DFT results

PBEsol run on Rh in Fm-3m, solute W on the (111) surface, unreconstructed, with the B step (close-packed, with a triangular microfacet), on the vicinal (332) surface with terraces 12.3 Å wide, one W per 8.0 Å of step, with W attached to the step as an adatom (remark: converged only to about 0.04 eV) finished: ΔΦ relative to the clean surface = -0.10 eV
PBEsol on HSE06 geometries run on zinc-blende gallium monophosphide in F-43m, N incorporated on the P sublattice adjacent to a H interstitial defect, charge 0, spin 1/2, about C3v symmetry, nucleus: P with 4 Ga at 2.36 Å, 9.97 Å from the atom with the most spin, mean of 3 alike (remark: the isotropic part lacks core polarization; in a test radical the isotropic part was over 25% off the all-electron value) finished: ³¹P isotropic hyperfine interaction a_iso = 9.46 MHz, ³¹P dipolar HFC A_dip (A∥ = A_iso + 2A_dip) = 0.22 MHz
r²SCAN + T-matrix and Boltzmann transport run on beta-trisilicon tetranitride, Au interstitial defect, q = +1, n_def = 1 × 10²⁰ cm⁻³, no scattering by free carriers (remark: this method missed its lab check on dopants that give free carriers; the defect's scattering is probably a little low; this method makes the pure crystal's conductivity far too high) finished: average inverse phonon lifetime due to defects at 2 THz = 15 ns⁻¹, average inverse phonon lifetime due to defects at 3 THz = 440 ns⁻¹, average inverse phonon lifetime due to defects at 4 THz = 32 ns⁻¹, average inverse phonon lifetime due to defects at 6 THz = 35 ns⁻¹, average inverse phonon lifetime due to defects at 8 THz = 23 ns⁻¹, average inverse phonon lifetime due to defects at 12 THz = 33 ns⁻¹
r²SCAN+rVV10 run on Tm-substituted Pbca Hf0.5Zr0.5O2 (antipolar orthorhombic), Tm/(all cations) = 12.5%, compensating O vacancy site fraction = 3.12%, unstressed, disorder represented by a single Hf14Zr14Tm4O62 quasirandom cell finished: Bader charge of Tm (average) = 2.21 e, Bader charge of Hf (average) = 2.72 e, Bader charge of Zr (average) = 2.68 e, Bader charge of O (average) = -1.36 e